C18H12N4 (P-1) (at 0.5 GPa) was studied in HSE06+D3, where its electron effective mass equals 1.43 m0.

Mg3NbN3 (Cmcm) was studied in HSE06, where its electron effective mass equals 0.05 m0.

Within r2SCAN, O8P2Zn3 (No. 2) (-2.25% [010] uniaxial strain) is found to have an electron effective mass of 0.43 m0.

Within PBEsol, CsRbTeSe (P3m1) is found to have an electron effective mass of 0.23 m0.

Within PBEsol, FeGa3 (P42/mnm) (+1.5% uniaxial strain along [100]) is found to have an electron effective mass of 0.92 m0.

Within PBEsol, BeMgSe6Zn4 (No. 156) is found to have an electron effective mass of 0.12 m0.

Within PBEsol, Ba3O9Ti2Zr (No. 38) (+1% biaxial strain in (001), no Poisson relaxation) is found to have an electron effective mass of 0.69 m0.

CaPb2S4Sr (No. 74) was studied in r2SCAN (remark: doubtful), where its electron effective mass equals 0.36 m0.

AgBaLiSe2 (No. 67) was studied in PBEsol (remark: doubtful), where its electron effective mass equals 0.25 m0.

ISbSe2Zn (No. 12) was studied in PBEsol, where its electron effective mass equals 0.26 m0.

Li2Ga2SiS6 (Cc) was studied in SOGGA, where its electron effective mass equals 0.44 m0.

Within optB88-vdW, GaAlP2 (R3m) is found to have an electron effective mass of 0.35 m0.

Within PBEsol, Se4SiZn2 (No. 122) is found to have an electron effective mass of 0.37 m0.

BiCsInNa (No. 160) was studied in HSE12 (remark: doubtful), where its electron effective mass equals 0.33 m0.

Within r²SCAN+D4, B6NP5 (Pmm2) (-1.5% biaxial strain in the (001) plane) (remark: doubtful) is found to have an electron effective mass of 0.36 m0.

Within HSE06, Ir2SSeSn2 (No. 7) (+2.4% biaxial strain in (010), no Poisson relaxation) is found to have an electron effective mass of 2.53 m0.